Compound, Space group, System, Theory, Remark, Result
Hf5ScN6, No. 12, "neutral Hf vacancy (site 3 of 3), pure-element reservoirs, 36-atom supercell", r²SCAN+SOC, doubtful: it includes the strain energy of another functional's geometry, E_form 1.56 eV
Hf2N, Pnnm, "(001) surface, 9.6 Å film", r2SCAN meta-GGA, -, "near-Fermi-level density of states (DOS, window half-width ≈ 0.2 eV) 0.592 states/eV per atom"
AuCaSrN, No. 11, -, BEEF-vdW, -, theoretical electronic gap between occupied and empty levels 0.000 eV
Ag2SnSTe2, Cmc21, "(100) surface, 19.9 Å film", rev-vdW-DF2, -, ionization energy 4.96 eV